{"formula": "BeAlAsTe", "sg": "Pca21", "case": "Ge on As's site", "xc": "r²SCAN, against HSE06's band edges", "Ge's acceptor level above the valence-band top [eV]": 0.31, "defect's deepest level, from the nearer band edge [eV]": 0.31}